Computed values

Formula  Space group  Theory  Calculated band gap [eV]
Ti3NbC4  R-3m  DFT-HSE06  0.0
Y4Ga3Si  Cm  DFT-HSE06  0.0
BaCa3Ag2  P4mm  DFT-r2SCAN  0.0
CsK2Cu3As2  R-3m  B3LYP  2.5